GGA-PBEsol gives ZrOS (zirconium oxysulfide) (P213, No. 198) (remark: doubtful; without LO-TO splitting) a highest-frequency Γ mode without LO–TO splitting of 584 cm^-1.
PET-OMat-S (machine-learned potential) predicts that ZnMgSeTe (Pmm2, No. 25) ((001) in-plane biaxial strain of +1.5%, no out-of-plane cell relaxation) (remark: without LO-TO splitting) has a highest-frequency Γ mode without LO–TO splitting of 259 cm^-1.
r2SCAN meta-GGA gives cadmoselite (cadmium selenide) (remark: without LO-TO splitting) a highest-frequency Γ mode without LO–TO splitting of 185 cm^-1.
SevenNet-l3i5+D3(BJ) (machine-learned potential) gives Li2SbOF5 (P31) (remark: without LO-TO splitting) a highest-frequency Γ mode without LO–TO splitting of 844 cm^-1.
GGA-PBEsol gives LiInO (P4/mmm, No. 123) (biaxial ε_∥ = +1%, (001) plane) (remark: without LO-TO splitting) a highest-frequency Γ mode without LO–TO splitting of 365 cm^-1.
GGA-PBEsol predicts that Ge3Si3N8 (P-6, No. 174) (biaxial ε_∥ = -1.2%, (0001) plane) (remark: without LO-TO splitting) has a highest-frequency Γ mode without LO–TO splitting of 1002 cm^-1.
GGA-PBE gives ZnAuMn2 (P4/mmm, No. 123) (remark: not the ground state; without LO-TO splitting) a highest-frequency Γ mode without LO–TO splitting of 213 cm^-1.
PET-OMat-S (machine-learned potential) predicts that Sn2Si3Ge5 (C2, No. 5) (remark: without LO-TO splitting) has a highest-frequency Γ mode without LO–TO splitting of 375 cm^-1.
DFT-LDA predicts that SnCdS2 (P4/nmm, No. 129) (remark: without LO-TO splitting) has a highest-frequency Γ mode without LO–TO splitting of 288 cm^-1.
MACE-MPA-0 (machine-learned potential) predicts that Pt2TiLa (Fm-3m, No. 225) (remark: not the ground state; without LO-TO splitting) has a highest-frequency Γ mode without LO–TO splitting of 127 cm^-1.
MACE-MPA-0 (machine-learned potential) predicts that Ge4Se3S (Pm-3m) (remark: without LO-TO splitting) has a highest-frequency Γ mode without LO–TO splitting of 99 cm^-1.
GGA-PBEsol predicts that PbSi7C8 (P3m1, No. 156) (remark: without LO-TO splitting) has a highest-frequency Γ mode without LO–TO splitting of 934 cm^-1.
GGA-PBE gives Sc3HfN4 (Pm-3m, No. 221) (uniaxial [001] strain of -1.5%) (remark: without LO-TO splitting) a highest-frequency Γ mode without LO–TO splitting of 547 cm^-1.
rigid-ion Morse (force field) gives MgZnO2 (P-3m1) (+1.2% uniaxial strain along [11-20]) (remark: without LO-TO splitting) a highest-frequency Γ mode without LO–TO splitting of 715 cm^-1.
PBEsol+U gives cubic strontium molybdate(IV) (remark: without LO-TO splitting) a highest-frequency Γ mode without LO–TO splitting of 655 cm^-1.
GGA-PBE gives GaInBi2O6 (P-6m2, No. 187) (remark: without LO-TO splitting) a highest-frequency Γ mode without LO–TO splitting of 637 cm^-1.